We ran DD-r²SCANH on ordered SrCaMgAs<sub>0.5</sub>P<sub>1.5</sub> in #8 and found that its calculated band gap is 2.11 eV.
We ran r2SCAN on Pd<sub>5</sub>Ta in #65 and found that its density of states within about 0.2 eV of the Fermi level is 0.480 states/eV per atom.
When TaLaCa<sub>2</sub>O<sub>6</sub> in #148 is calculated with PBEsol, the volume is 14.2 Å³/atom.
We ran r2SCAN on IrNiTa<sub>10</sub> in #2 (remark: doubtful: the cell and its end members may not have kept one structure) and found that its energy of mixing from Ta5Ir and Ta5Ni in the C2/m structure is -2.692 meV/atom.
We ran PBEsol on Sc3Zr2TiCo6 in Cmmm (+2.4% biaxial strain in the (001) plane, other dimensions held) and found that its net moment is 0.25 μB/atom.
We ran PBEsol on SrBa<sub>2</sub>H<sub>3</sub>O<sub>3</sub>Br<sub>3</sub> in #146 (+1% uniaxial strain along [11-20]) and found that its lowest optical phonon at the zone centre (negative if imaginary) is 38.48 cm⁻¹, its mean electronic relative permittivity is 3.338 and its long-wavelength refractive index (mean over directions) is 1.827.
We ran r2SCAN on ZnBeSe2 in I-42d (+1.5% shear strain between [110] and [001]) and found that its energy relative to the unstrained cell is 0.746 meV/atom and its shear stress is 0.806 GPa.
We ran MVS on RhRu<sub>2</sub>LuB<sub>2</sub> in #65 and found that its calculated band gap is 0.00 eV.
We ran rSCAN on TlNaK<sub>2</sub>I<sub>4</sub> in #10 and found that its calculated smallest direct gap is 3.854 eV.
When WMoPt4 in P4/mmm (+1.6% uniaxial strain along [001]) is calculated with PBEsol+SOC, the density of states within about 0.2 eV of the Fermi level is 0.672 states/eV per atom.
We ran r2SCAN on AlNi<sub>4</sub>PdP in #123 and found that its energy of formation is -0.57 eV/atom.
We ran HSE06 on Zn<sub>5</sub>CdS<sub>4</sub>Se<sub>2</sub> in #156 (+4.5% shear strain between [0001] and [11-20]) and found that its calculated smallest direct gap is 2.433 eV, its energy relative to the unstrained cell is 3.341 meV/atom and its shear stress is 1.083 GPa.
We ran PBEsol on AlCuV<sub>2</sub> in #139 and found that its density of states within about 0.2 eV of the Fermi level is 0.744 states/eV per atom, its mean Fermi velocity is 3.433 10⁵ m/s, its Drude plasma energy (mean over directions) is 4.799 eV, its Drude plasma energy (in the basal plane) is 5.479 eV, its Drude plasma energy (along c) is 3.007 eV and its resistivity times mean free path, ρλ (mean over directions) is 9.226 10⁻¹⁶ Ω m².
We ran PBEsol on β-sodium disulfide (+2% biaxial strain in the (0001) plane) and found that its lowest optical phonon at the zone centre (negative if imaginary) is 66.93 cm⁻¹, its mean lattice thermal conductivity at 300 K is 1.237 W/(m K), its lattice thermal conductivity across the c axis at 300 K is 1.442 W/(m K), its lattice thermal conductivity along the c axis at 300 K is 0.828 W/(m K) and its mean lattice thermal conductivity at 300 K with a single isotope of each element is 1.238 W/(m K).
We ran HSE06 on AlIrRuHf in #216 (-1% uniaxial strain along [111]) and found that its calculated smallest direct gap is 0.577 eV, its energy relative to the unstrained cell is 1.767 meV/atom and its uniaxial stress, positive in tension is -3.720 GPa.
When Ca4As2BrI in R-3m is calculated with r2SCAN, the volume is 29.7 Å³/atom.
We ran PBEsol+DMFT on NiCo<sub>3</sub>Rh<sub>2</sub> in #12 (-1% uniaxial strain along [001]) and found that its largest lasting moment of a d shell in the paramagnet is 0.982 μB, its largest instantaneous moment of a d shell is 1.708 μB and its mass enhancement of the quasiparticles is 2.219.
When Cu<sub>3</sub>AsSe<sub>4</sub> in #215 (at 0.5 GPa) is calculated with vdW-DF3-opt2, the density of states within about 0.2 eV of the Fermi level is 0.445 states/eV per atom.
We ran PBEsol+SOC on YbMg2Sb2 in #164 (remark: 4f levels left out) and found that its calculated smallest direct gap is 1.163 eV.
We ran Stillinger-Weber (force field) on ordered Cd<sub>0.25</sub>Hg<sub>0.375</sub>Zn<sub>0.375</sub>Te in #156 and found that its volume is 31.6 Å³/atom.
When Sn<sub>2</sub>CdPbS<sub>4</sub> in #10 is calculated with PBEsol, the shear modulus (Hill average) is 27.33 GPa, the Young's modulus (Hill average) is 71.82 GPa, the Poisson's ratio (Hill average) is 0.314, the longitudinal speed of sound in a polycrystal is 4.055 km/s, the transverse speed of sound in a polycrystal is 2.112 km/s and the elastic Debye temperature is 246.7 K.
When MoHfSi<sub>4</sub>C<sub>6</sub> in #25 is calculated with HSE12s, the volume is 11.5 Å³/atom.
When In2Ga2S5Se in C2 is calculated with MS-B86bl, the volume is 21.1 Å³/atom.
When GaPdBa in #129 is calculated with r2SCAN, the resistivity times mean free path, ρλ (along c) is 30.14 10⁻¹⁶ Ω m².